{"formula": "rhombohedral calcium stannate (CaSnO3)", "sg": "R-3, #148", "case": "substitutional Ag on the Ca site (Ag(Ca)), 1 in 8", "xc": "r2SCAN+D3(BJ)", "net spin magnetization integrated over the cell [μ_B]": 1, "maximum local spin moment [μ_B]": 0.405}
{"formula": "triclinic ordered In0.1Al0.9Sb", "sg": "P1, #1", "case": "substitutional Ti on the Al site (Ti(Al)) (site 9 of 9), 1 in 18", "xc": "SCAN+rVV10", "net spin magnetization integrated over the cell [μ_B]": 1, "maximum local spin moment [μ_B]": 0.934}
{"formula": "triclinic potassium manganese chloride (KMnCl3)", "sg": "P-1, #2", "case": "neutral Cl-site vacancy (V(Cl)) (site 1 of 3), 30-atom cell", "xc": "r²SCAN", "net spin magnetization integrated over the cell [μ_B]": 1, "maximum local spin moment [μ_B]": 4.388}
{"formula": "monoclinic Cs4Re6Se13", "sg": "C2/c, #15", "case": "substitutional Os on the Re site (Os(Re)) (site 2 of 3), 1 in 12", "xc": "PBEsol", "net spin magnetization integrated over the cell [μ_B]": 1, "maximum local spin moment [μ_B]": 0.247}
{"formula": "zinc-blende Si0.5Ge0.5", "case": "substitutional vanadium on the Si site, 1 in 27", "xc": "HSE06", "remark": "doubtful", "net spin magnetization integrated over the cell [μ_B]": 3, "maximum local spin moment [μ_B]": 2.184}
{"formula": "ilmenite-type ZnSnO3", "sg": "R-3", "case": "Cr substituting for Sn, 1 in 8", "xc": "SOGGA11", "net spin magnetization integrated over the cell [μ_B]": 2, "maximum local spin moment [μ_B]": 1.887}
{"formula": "thortveitite-type scandium pyrogermanate", "case": "substitutional Ir on the Ge site (Ir(Ge)), 1 in 6", "xc": "r²SCAN", "net spin magnetization integrated over the cell [μ_B]": 1, "maximum local spin moment [μ_B]": 0.463}
{"formula": "orthorhombic Zn6S5Se", "sg": "C222, #21", "case": "substitutional Ag on the Zn site (Ag(Zn)) (next to 4 S), 1 in 12", "xc": "r2SCAN+D3(BJ)", "remark": "doubtful", "net spin magnetization integrated over the cell [μ_B]": 0.403, "maximum local spin moment [μ_B]": 0.077}
{"formula": "orthorhombic Rb2ZnGe", "sg": "Cmcm, #63", "case": "neutral Li interstitial (Li(i)), 32-atom cell", "xc": "PBEsol", "remark": "doubtful", "net spin magnetization integrated over the cell [μ_B]": 0.260, "maximum local spin moment [μ_B]": 0.012}
{"formula": "post-titanite CaGe2O5", "case": "substitutional vanadium on the Ge site (6-fold site), 1 in 8", "xc": "r2SCAN+rVV10", "net spin magnetization integrated over the cell [μ_B]": 1, "maximum local spin moment [μ_B]": 0.846}
{"formula": "monoclinic Ga2Al2PAs3", "sg": "Cm, #8", "case": "substitutional O on the As site (O(As)) (site 4 of 4), 1 in 12", "xc": "r²SCAN", "remark": "doubtful: the moment doesn't fit the electron count, so bands are partly filled on this k-mesh", "net spin magnetization integrated over the cell [μ_B]": 0.889, "maximum local spin moment [μ_B]": 0.157}
{"formula": "B1 magnesium selenide", "case": "substitutional Hf on the Mg site (Hf(Mg)), 1 in 16", "xc": "PBEsol", "remark": "doubtful: the moment doesn't fit the electron count, so bands are partly filled on this k-mesh", "net spin magnetization integrated over the cell [μ_B]": 1.124, "maximum local spin moment [μ_B]": 0.611}
{"formula": "brownmillerite-type dicalcium aluminate", "case": "substitutional As on the O site (As(O)) (site 1 of 3), 5% As", "xc": "r2SCAN+rVV10", "net spin magnetization integrated over the cell [μ_B]": 1, "maximum local spin moment [μ_B]": 0.405}
{"formula": "tetragonal copper aluminum ditelluride (CuAlTe2)", "sg": "I-42d, #122", "case": "substitutional Hf on the Al site (Hf(Al)), 10% Hf", "xc": "r²SCAN", "net spin magnetization integrated over the cell [μ_B]": 1, "maximum local spin moment [μ_B]": 0.553}
{"formula": "SrTaNO2", "sg": "P4mm", "case": "neutral Sr vacancy, 30-atom cell", "xc": "r²SCAN", "remark": "doubtful", "net spin magnetization integrated over the cell [μ_B]": 2}
{"formula": "SrSnS3", "sg": "Cmcm", "case": "As substituting for S (5-fold site), 1 in 18", "xc": "r2SCAN+rVV10", "net spin magnetization integrated over the cell [μ_B]": 1, "maximum local spin moment [μ_B]": 0.492}
{"formula": "germanium selenide (GeSe)", "case": "substitutional Al on the Ge site (Al(Ge)) in a sheet, 3.7% Al", "xc": "LDA", "net spin magnetization integrated over the cell [μ_B]": 1, "maximum local spin moment [μ_B]": 0.173}
{"formula": "delafossite ScCuO2", "sg": "R-3m, #166", "case": "substitutional Se on the Cu site (Se(Cu)), 1 in 7", "xc": "AM05", "net spin magnetization integrated over the cell [μ_B]": 0.986, "maximum local spin moment [μ_B]": 0.343}
{"formula": "cubic aluminum nitride (AlN)", "sg": "Fm-3m, #225", "case": "substitutional Zn on the Al site (Zn(Al)), 1 in 16", "xc": "DSH", "remark": "doubtful", "net spin magnetization integrated over the cell [μ_B]": 1}
{"formula": "tetragonal Ti4RhCo", "sg": "P4/mmm, #123", "case": "neutral Rh-site vacancy (V(Rh)), 24-atom cell", "xc": "HSE06", "remark": "doubtful", "net spin magnetization integrated over the cell [μ_B]": 1.602}
{"formula": "Mn3Al10", "sg": "P63/mmc", "xc": "r²SCAN", "net spin magnetization integrated over the cell [μ_B]": 10.62, "maximum local spin moment [μ_B]": 2.086}
{"formula": "triclinic barium cadmium pyrophosphate (BaCdP2O7)", "sg": "P-1, #2", "case": "neutral P-site vacancy (V(P)) (site 1 of 2), 44-atom cell", "xc": "PBEsol", "net spin magnetization integrated over the cell [μ_B]": 1, "maximum local spin moment [μ_B]": 0.307}
{"formula": "ScOF", "sg": "P41212", "case": "Cl substituting for O, 25% Cl", "xc": "LDA", "remark": "doubtful: the moment doesn't fit the electron count, so bands are partly filled on this k-mesh", "net spin magnetization integrated over the cell [μ_B]": 0.811, "maximum local spin moment [μ_B]": 0.215}
{"formula": "xifengite (Fe5Si3)", "case": "substitutional In on the Fe site (In(Fe)) (15-fold site), 1 in 20", "xc": "SCAN+rVV10", "remark": "doubtful", "net spin magnetization integrated over the cell [μ_B]": 33.17}
{"formula": "orthorhombic Mg3NiO4", "sg": "Cmmm, #65", "case": "neutral Ni-site vacancy (V(Ni)), 32-atom cell", "xc": "PBEsol", "net spin magnetization integrated over the cell [μ_B]": 4, "maximum local spin moment [μ_B]": 1.114}
{"formula": "tetragonal BaMgLaRuO6", "sg": "I-4, #82", "case": "substitutional Rb on the Ba site (Rb(Ba)), 1 in 4", "xc": "vdW-DF2", "remark": "not the ground state", "net spin magnetization integrated over the cell [μ_B]": 11, "maximum local spin moment [μ_B]": 1.730}
{"formula": "fergusonite LaNbO4", "sg": "C2/c", "case": "Ga substituting for Nb, 1 in 4", "xc": "PBEsol", "net spin magnetization integrated over the cell [μ_B]": 2, "maximum local spin moment [μ_B]": 0.427}
{"formula": "orthorhombic barium manganese fluoride (BaMnF4)", "sg": "Cmc21, #36", "case": "substitutional Ni on the Mn site (Ni(Mn)), 1 in 4", "xc": "PBEsol", "remark": "not the ground state", "net spin magnetization integrated over the cell [μ_B]": 17, "maximum local spin moment [μ_B]": 4.286}
{"formula": "trigonal CsLaPbF6", "sg": "P3, #143", "case": "neutral H interstitial (H(i)), 27-atom cell", "xc": "GAM", "net spin magnetization integrated over the cell [μ_B]": 1, "maximum local spin moment [μ_B]": 0.191}
{"formula": "SnS2", "sg": "R-3m", "case": "Ag substituting for Sn (site 1 of 2), 1 in 12", "xc": "r2SCAN+rVV10", "remark": "doubtful: the moment doesn't fit the electron count, so bands are partly filled on this k-mesh", "net spin magnetization integrated over the cell [μ_B]": 0.778, "maximum local spin moment [μ_B]": 0.139}
{"formula": "orthorhombic Mg2InSbN4", "sg": "Pmn21, #31", "case": "substitutional Au on the Mg site (Au(Mg)), 1 in 8", "xc": "PBEsol+D3", "net spin magnetization integrated over the cell [μ_B]": 0.999, "maximum local spin moment [μ_B]": 0.277}
{"formula": "cubic ordered Sr0.75Ca0.25O", "sg": "Pm-3m, #221", "case": "substitutional F on the O site (F(O)) (next to 6 Sr), 1 in 16", "xc": "r2SCAN+D4", "remark": "doubtful: the moment doesn't fit the electron count, so bands are partly filled on this k-mesh", "net spin magnetization integrated over the cell [μ_B]": 0.769, "maximum local spin moment [μ_B]": 0.025}